Computed values

[PET-MAD-S 1.6 (machine-learned potential)] In2Cu9Sc (space group C2/m), neutral Va(Cu) (site 3 of 3), 36-atom cell, chemical potentials of the pure elements: ΔE_f = 0.98 eV